First-principles data

When the Pd_Zn defect in zinc palladium fluoride (ZnPdF6) (R-3) is calculated with r2SCAN with HSE06 band edges (remark: further charges may be stable), the ZPL position for electron capture by a center of charge +1 is 2.02 eV, the relaxation energy for electron capture in charge state +1 is 0.51 eV, the avg. phonon energy (e⁻ capture at q = +1) is 54 meV, the S (Huang–Rhys, lower bound) for e⁻ capture at q = +1 is 9.5, the classical barrier for nonradiative electron capture in the +1 charge state is 1.12 eV and the emission peak energy for radiative electron capture in charge state +1 is 1.51 eV.
When the H_i defect in Ba4O19Sb6 (I23) is calculated with r2SCAN with HSE06 band edges, the donor ionization energy (1+/0) is 0.05 eV.
When the Si_Al defect in ordered Ga0.5Al0.5P (P-4m2) (in the growth that favours it most) is calculated with r2SCAN with HSE06 band edges, the E_f(q = +1, E_F = E_VBM) is -1.13 eV, the E_f(q = 0, E_F = E_VBM) is 1.09 eV and the E_f(q = -1, E_F = E_VBM) is 3.87 eV.
When the Ga_Zn defect in indium gallium zinc oxide (InGaZnO4) (P2/m) (an ordered alloy) is calculated with HSE (remark: shallow levels aren't counted), the most favorable charge state for all E_F from VBM to CBM is 1 e.